Simulation summary

At the r2SCANh level, monoclinic Zn3PBrI2 (Pm) shows a theoretical largest energy gap near the Fermi level of 2.722 eV and a theoretical energy gap between occupied and unoccupied states of 2.722 eV. According to B1WC, a neutral Ga-on-Al antisite defect (GaAl) (site 1 of 3) in tetragonal yttrium gallium aluminum nitride YGaAl6N8 (P-42m) (supercell size: 32 atoms) has a theoretical largest energy gap near the Fermi level of 3.902 eV and a theoretical energy gap between occupied and unoccupied states of 3.902 eV. According to HSE06, Bi substituting for Sb in Ba2SrSb2 (P-3m1) (1 in 12) has a theoretical largest energy gap near the Fermi level of 0.782 eV and a theoretical energy gap between occupied and unoccupied states of 0.782 eV. According to HSE06, the neutral Cd vacancy (VCd) (site 2 of 2) in monoclinic barium cadmium antimonide Ba2Cd2Sb3 (C2/m) (supercell size: 28 atoms) has a theoretical largest energy gap near the Fermi level of 0.478 eV and a theoretical energy gap between occupied and unoccupied states of 0.000 eV. At the HSE06 level, the neutral Se vacancy (VSe) in orthorhombic NaHSe (Ama2) (supercell size: 24 atoms) shows a theoretical largest energy gap near the Fermi level of 3.888 eV and a theoretical energy gap between occupied and unoccupied states of 3.888 eV. According to r2SCAN+D3(BJ)-ATM, triclinic TeS (P1) has a theoretical largest energy gap near the Fermi level of 1.069 eV and a theoretical energy gap between occupied and unoccupied states of 1.069 eV. According to rMS-RPBEl, Sn incorporated on the Al sublattice (SnAl) in tetragonal ordered AlP0.25As0.5Sb0.25 (I-42m) (substitution level 1/16) has a theoretical largest energy gap near the Fermi level of 1.104 eV and a theoretical energy gap between occupied and unoccupied states of 0.000 eV. At the HSE06 level, Se incorporated on the Zn sublattice (SeZn) in chalcopyrite ZnSiAs2 (substitution level 1/10) shows a theoretical largest energy gap near the Fermi level of 1.534 eV and a theoretical energy gap between occupied and unoccupied states of 1.534 eV. Measurements on undoped ZnSiAs2 (chalcopyrite, I-42d) find a band gap of 1.7 eV (298 K).